Calculated properties

Compound, System, Functional, Remark, Result
CH₃-functionalized a-SiO₂ with 4.1 Si-CH₃ sites per nm², "O atom (in C7H6O; bonded to C, and to Si of the surface) of reacted benzaldehyde (turned into C8H9O (with CH3 from the slab, on Si)), adsorption density 0.69 nm⁻²", r2SCAN ΔSCF on r2SCAN+rVV10 geometries, "its lab check passed, but had no case like this; one small patch, and a learned potential made the glass; other products may be lower", "core-level O 1s binding energy (from the vacuum level of the adsorbate-free surface, calibrated to one measured line) 536.82 eV; core-level O 1s binding-energy shift (relative to the substrate's own line) -0.52 eV; initial-state part of the O 1s shift (relative to the substrate's own line) -0.35 eV; final-state (screening) part of the O 1s shift (relative to the substrate's own line) -0.17 eV"
clean (100) surface of silicon with p(2×2) ordering of buckled dimers, "O atom (in C2F3O2; bonded to C, and to Si of the surface; one of 2 alike) of reacted CF3COOH (split into C2F3O2 (on Si) and H (on Si)), adsorption density 0.85 nm⁻²", r2SCAN ΔSCF on r2SCAN+rVV10 geometries, other products may be lower, "core-level O 1s binding energy (from the vacuum level of the adsorbate-free surface, calibrated to one measured line) 536.29 eV"
clean surface of Al₂O₃ in the amorphous phase, "surface O atom (bonded to 2 Al, and to O of the adsorbate; level with the adsorbate-free surface's top heavy atom) beside adsorbed atomic O, adsorption density 0.90 nm⁻²", r2SCAN ΔSCF on r2SCAN+rVV10 geometries, "one small patch, and a learned potential made the glass; less sure, as electrons probably drifted into a level that the hole pulls down", "core-level O 1s binding energy (from the vacuum level of the adsorbate-free surface, calibrated to one measured line) 538.13 eV; core-level O 1s binding-energy shift (relative to the substrate's own line) 1.26 eV; final-state (screening) part of the O 1s shift (relative to the substrate's own line) 0.15 eV"
bare m-ZrO₂(-111) surface, "surface O atom (bonded to 3 Zr, and to Zr of the adsorbate; 0.5 Å below the adsorbate-free surface's top heavy atom; one of 2 alike) beside reacted Zr(NMe2)4 (split into C6H18N3Zr (on O and Zr) and C2H6N (on Zr)), adsorption density 0.75 nm⁻²", PBEsol ΔSCF on r2SCAN+rVV10 geometries, "its lab check passed, but had no case like this; other products may be lower", "core-level O 1s binding energy (from the vacuum level of the adsorbate-free surface, calibrated to one measured line) 535.26 eV; core-level O 1s binding-energy shift (relative to the substrate's own line) -0.08 eV"
"O-covered Mo(110) (0.50 ML, threefold sites, 2×1)", "O atom (in CO; bonded to C) of reacted tricarbonyl(2,3-dimethylbutadiene)ruthenium (split into C8H10O2Ru (on Mo and O) and CO (on Mo)), adsorption density 0.89 nm⁻²", PBEsol ΔSCF on r2SCAN+rVV10 geometries, "its lab check passed, but had no case like this; other products may be lower", "core-level O 1s binding energy (from the Fermi level, calibrated to one measured line) 531.42 eV"
"OH-terminated m-HfO₂(-111) (terminal OH: 2.3 nm⁻², bridging OH: 2.3 nm⁻²)", "surface O atom (bonded to 3 Hf, and to Hf of the adsorbate; 1.1 Å below the adsorbate-free surface's top heavy atom) beside the adsorbed product of the step O-HfBr3* + H2O → O-HfBr2(OH)* + HBr (earlier: HfBr4 binds at O-H and loses Br as HBr), adsorption density 0.76 nm⁻²", PBEsol ΔSCF on r2SCAN+rVV10 geometries, "its lab check passed, but had no case like this; the product may have lower forms", "core-level O 1s binding energy (from the vacuum level of the adsorbate-free surface, calibrated to one measured line) 535.63 eV; core-level O 1s binding-energy shift (relative to the substrate's own line) 0.28 eV"
clean bixbyite In₂O₃(111) surface, "surface O atom (bonded to In, and to Mo of the adsorbate; 1.1 Å above the adsorbate-free surface's top heavy atom) beside the adsorbed product of the step MoO2Cl2 → MoO2Cl* + Cl*, adsorption density 0.56 nm⁻²", PBEsol ΔSCF on r2SCAN+rVV10 geometries, "its lab check passed, but had no case like this; the product may have lower forms", "core-level O 1s binding energy (from the vacuum level of the adsorbate-free surface, calibrated to one measured line) 536.52 eV; core-level O 1s binding-energy shift (relative to the substrate's own line) 1.42 eV"
Ru(0001) slab with an ordered (2×2) overlayer of O adatoms in threefold hcp positions (¼ monolayer), "surface O atom (bonded to 3 Ru, and to Si of the adsorbate; 0.2 Å above the adsorbate-free surface's top heavy atom) beside intact adsorbed Si2Cl6, adsorption density 0.99 nm⁻²", PBEsol ΔSCF on r2SCAN+rVV10 geometries, "its lab check passed, but had no case like this; at best metastable, as a reacted form is lower", "core-level O 1s binding energy (from the Fermi level, calibrated to one measured line) 531.00 eV"